Calculated properties

Task: estimate the r2SCAN result for Sn solute atom at an N lattice site near the I2 SF on (0001) of AlN (P6_3mc) (charge -1).
Answer: tin Bader net charge at the nearest site to the fault plane -2.62 e, d_min(Sn–X) at the site nearest the fault plane, X = any neighboring atom 2.321 Å, net atomic charge of Sn from Bader analysis, far from the fault -2.70 e and d_NN(Sn) far from the fault 2.324 Å

Q: What does binary-encounter-Bethe (BEB) theory on Hartree-Fock orbitals with an ωB97M-V threshold give for gaseous SeMe(NCO) (name: (isocyanato)(methyl)selenium) (remark: not checked against measurements)?
A: The total electron-impact ionization cross section at 10 eV is 0.288 Å², the total electron-impact ionization cross section at 12 eV is 0.742 Å², the total electron-impact ionization cross section at 15 eV is 1.69 Å², the total electron-impact ionization cross section at 20 eV is 3.70 Å², the total electron-impact ionization cross section at 30 eV is 7.03 Å² and the total electron-impact ionization cross section at 50 eV is 9.94 Å².